| Compound | Case | Theory | Remark | ν_harm [cm-1] |
|---|---|---|---|---|
| corundum (Al2O3) | H interstitial defect paired with Zr at the Al position, charge -1, C3 symmetry, local vibrational mode: the highest of 2, mainly a stretch of Zr-H | RPBE at r2SCAN's lattice | - | 2306 |
| alpha-quartz SiO2 | S at the O position paired with C at the Si position, charge 0, C1 symmetry, local vibrational mode: the 2nd highest of 3, in a phonon gap | HSE06 at r2SCAN's lattice | its lab check passed, but had no case like this; may lie within the host's longitudinal optical band | 934 |